{"compound": "MnRhCoSi", "space_group": "F-43m, No. 216", "system": "-3% biaxial strain in the (001) plane, other dimensions held", "method": "PBEsol", "total magnetic moment per atom [Bohr magnetons per atom]": 1.24}
{"compound": "KOsF6", "space_group": "R-3, No. 148", "method": "r2SCAN+SOC", "total magnetic moment per atom [Bohr magnetons per atom]": 0.37}
{"compound": "ZrPt5Co2", "space_group": "I4/mmm", "system": "spins alternating (001) planes", "method": "PBEsol", "total magnetic moment per atom [Bohr magnetons per atom]": 0.00}
{"compound": "Ti7Sn", "space_group": "I4/mmm, No. 139", "method": "PBEsol", "total magnetic moment per atom [Bohr magnetons per atom]": 0.07}
{"compound": "CoNi2Cd", "space_group": "P4/mmm, No. 123", "method": "PBEsol", "total magnetic moment per atom [Bohr magnetons per atom]": 0.66}
{"compound": "Hf2Mn6B", "space_group": "Fm-3m", "method": "r2SCAN", "total magnetic moment per atom [Bohr magnetons per atom]": 1.67}
{"compound": "CrBi4Te7", "space_group": "C2/m, No. 12", "system": "-0.8% biaxial strain in the (010) plane", "method": "r2SCAN", "total magnetic moment per atom [Bohr magnetons per atom]": 0.33}
{"compound": "Ca2FePbO6", "space_group": "I4/m", "method": "LDA+SOC", "remark": "not the ground state", "total magnetic moment per atom [Bohr magnetons per atom]": 0.22}
{"compound": "ScNi5", "space_group": "P6/mmm, No. 191", "method": "LDA", "total magnetic moment per atom [Bohr magnetons per atom]": 0.24}
{"compound": "Mn2FePd9", "space_group": "P-3m1, No. 164", "system": "on the lattice of Mn2FeNi9", "method": "HISS", "total magnetic moment per atom [Bohr magnetons per atom]": 1.21}
{"compound": "Co3Ni", "space_group": "P63/mmc", "system": "-1.6% uniaxial strain along [1-100]", "method": "PBEsol", "total magnetic moment per atom [Bohr magnetons per atom]": 1.36}
{"compound": "Pb2FeTaO6", "space_group": "P4/mmm, No. 123", "method": "r2SCAN+SOC", "remark": "not the ground state", "total magnetic moment per atom [Bohr magnetons per atom]": 0.48}
{"compound": "EuSrTi2O6", "space_group": "I-42m, No. 121", "system": "at 6 GPa", "method": "PBEsol+SOC", "total magnetic moment per atom [Bohr magnetons per atom]": 0.67}
{"compound": "Pt4Co4Si3Ge", "space_group": "Pm", "method": "PBEsol", "total magnetic moment per atom [Bohr magnetons per atom]": 0.17}
{"compound": "MgV2O5", "space_group": "Cmcm, No. 63", "system": "+2.25% shear strain between [001] and [100]", "method": "r2SCAN", "total magnetic moment per atom [Bohr magnetons per atom]": 0.25}
{"compound": "CrOsCo4Al2", "space_group": "R-3m, No. 166", "method": "HSE06", "total magnetic moment per atom [Bohr magnetons per atom]": 1.00}